Calculated properties

Task: estimate the r2SCAN+rVV10 result for TaBr2Cl2 (space group Immm).
Answer: me* 2.70 m_0

Q: What does r2SCAN+rVV10 give for SrGdCuTe2Se (space group Cmcm)?
A: The me* is 0.54 m_0.

Q: What does DFT (r2SCAN) give for Rb2RhCl2F4 (space group I4/mmm)?
A: The me* is 33.00 m_0.

Task: estimate the r2SCAN+rVV10 result for UCl4F (space group I4/m).
Answer: me* 24.00 m_0

Task: estimate the r2SCAN+rVV10 result for (H3O)Cl·5H2O (space group Pbcm).
Answer: me* 0.49 m_0

Task: estimate the r2SCAN+rVV10 result for C16H16FNO3 (space group P21).
Answer: me* 14.00 m_0

Q: What does DFT (r2SCAN) give for Na4Sr2SiP4 (space group Cc)?
A: The me* is 0.34 m_0.

Q: What does DFT (r2SCAN) give for KInSi2O6 (space group C2/c)?
A: The me* is 0.46 m_0.

Q: What does DFT (r2SCAN) give for Ba3(BO3)2 (space group C2/m)?
A: The me* is 0.67 m_0.

Q: What does r2SCAN+rVV10 give for C12H14CdI2N2 (space group C2/c)?
A: The me* is 2.00 m_0.

Task: estimate the r2SCAN+rVV10 result for FrAsS3 (space group Immm).
Answer: me* 1.30 m_0

Task: estimate the DFT (r2SCAN) result for MgZn2Se3 (space group Cc).
Answer: me* 0.17 m_0

Task: estimate the r2SCAN+U result for Cs2KV2F7 (space group I4/mmm).
Answer: me* 0.51 m_0

Task: estimate the DFT (r2SCAN) result for HgAu2F8 (space group P4/mcc).
Answer: me* 1.40 m_0

Q: What does r2SCAN+rVV10 give for C7H5NO5 (space group P-1)?
A: The me* is 6.80 m_0.

Task: estimate the DFT (r2SCAN) result for K2Tl2MnO6 (space group C2/m).
Answer: me* 0.52 m_0